Computed values

formula & space group & system & theory & remark & result \\
\hline
YSc2ZrSb2 & I4mm & (100) surface, 4.2 Å film & HSE12s & doubtful: it includes the strain energy of another functional's geometry & surface energy σ 1.3 J m-2 \\
In4Y3 & R-3 & Zn_In center (8-fold site), 1/16 substitution & r²SCAN & - & DOS near EF (about ±0.4 eV) 0.596 states/eV per atom \\